| crystal | symmetry | method | result |
|---|---|---|---|
| Sc8AsSe4S3 | R-3m | r2SCAN meta-GGA | field gradient Vzz (As) -0.48 ×10²¹ V/m²; field gradient's asymmetry (As) 0.00; quadrupole coupling size (As) 3.63 MHz; highest NQR line (As) 1.81 MHz; field gradient Vzz (S) 0.58 ×10²¹ V/m²; field gradient's asymmetry (S) 0.19 |
| Pd6Ag5Bi | Immm | r2SCAN meta-GGA | field gradient Vzz (Bi) -18.8 ×10²¹ V/m²; field gradient's asymmetry (Bi) 0.28; quadrupole coupling size (Bi) 192 MHz; highest NQR line (Bi) 31.8 MHz |
| CuCr2S4 | Pnma | r2SCAN meta-GGA | field gradient Vzz (Cu) 3.56 ×10²¹ V/m²; field gradient's asymmetry (Cu) 0.96; quadrupole coupling size (Cu) 18.9 MHz; highest NQR line (Cu) 10.8 MHz |
| Nb3Mo2Rh | P4/mmm | r2SCAN meta-GGA | field gradient Vzz (Mo) 3.40 ×10²¹ V/m²; field gradient's asymmetry (Mo) 0.00; quadrupole coupling size (Mo) 1.81 MHz; highest NQR line (Mo) 0.542 MHz; field gradient Vzz (Rh) -8.36 ×10²¹ V/m²; field gradient's asymmetry (Rh) 0.00 |
| Sc2Pt4GeSi | Amm2 | r2SCAN meta-GGA | field gradient Vzz (Ge) -3.95 ×10²¹ V/m²; field gradient's asymmetry (Ge) 0.94; quadrupole coupling size (Ge) 18.7 MHz; highest NQR line (Ge) 2.88 MHz; field gradient Vzz (Si) -1.59 ×10²¹ V/m²; field gradient's asymmetry (Si) 0.27 |
| CaLaCoO4 | I4mm | r2SCAN+U | field gradient Vzz (Ca) -1.80 ×10²¹ V/m²; field gradient's asymmetry (Ca) 0.00; quadrupole coupling size (Ca) 1.78 MHz; highest NQR line (Ca) 0.381 MHz; field gradient Vzz (La) -10.9 ×10²¹ V/m²; field gradient's asymmetry (La) 0.00 |
| Ti10CuSn7 | P-31m | r2SCAN meta-GGA | field gradient Vzz (Cu) -0.81 ×10²¹ V/m²; field gradient's asymmetry (Cu) 0.00; quadrupole coupling size (Cu) 4.33 MHz; highest NQR line (Cu) 2.16 MHz |
| SrPt3Ag2 | P6/mmm | r2SCAN meta-GGA | field gradient Vzz (Sr) 1.85 ×10²¹ V/m²; field gradient's asymmetry (Sr) 0.00; quadrupole coupling size (Sr) 13.6 MHz; highest NQR line (Sr) 2.27 MHz; field gradient Vzz (Ag) -14.7 ×10²¹ V/m²; field gradient's asymmetry (Ag) 0.00 |
| CsKTcF6 | P-31c | r2SCAN meta-GGA | field gradient Vzz (Cs) -0.117 ×10²¹ V/m²; field gradient's asymmetry (Cs) 0.00; quadrupole coupling size (Cs) 0.0097 MHz; highest NQR line (Cs) 0.0021 MHz; field gradient Vzz (K) 2.26 ×10²¹ V/m²; field gradient's asymmetry (K) 0.00 |
| BaCr4Sb2O12 | I4/m | r2SCAN+U | field gradient Vzz (Ba) 14.0 ×10²¹ V/m²; field gradient's asymmetry (Ba) 0.00; quadrupole coupling size (Ba) 79.7 MHz; highest NQR line (Ba) 39.9 MHz; field gradient Vzz (Cr) -1.33 ×10²¹ V/m²; field gradient's asymmetry (Cr) 0.94 |
| SrCaAu6 | Pm-3 | r2SCAN meta-GGA | field gradient Vzz (Sr) 0.00 ×10²¹ V/m²; field gradient Vzz (Ca) 0.00 ×10²¹ V/m² |
| LaMgCu2Zn2 | P-3m1 | r2SCAN meta-GGA | field gradient Vzz (La) -7.53 ×10²¹ V/m²; field gradient's asymmetry (La) 0.00; quadrupole coupling size (La) 37.5 MHz; highest NQR line (La) 8.03 MHz; field gradient Vzz (Mg) 0.53 ×10²¹ V/m²; field gradient's asymmetry (Mg) 0.00 |